First-principles data

cubic indium oxide, Zn(In)–Si(In) complex, charge +1, spin 1/2, on the In site with 6 O at a mean 2.19 Å and the In site with 6 O at a mean 2.19 Å, about C1 symmetry, nucleus: In with 6 O at 2.14 to 2.41 Å, 2.19 Å from the atom with the most spin
functional: HSE06
remark: a lower, rearranged state exists
quadrupole coupling eQVzz/h of ¹¹⁵In: 207 MHz
field-gradient asymmetry η: 0.68
net spin on the atom (in its Voronoi cell): -0.003 electrons
net s spin on the atom (in its PAW sphere): -0.003 electrons
net p spin on the atom (in its PAW sphere): -0.003 electrons
net d spin on the atom (in its PAW sphere): 0.002 electrons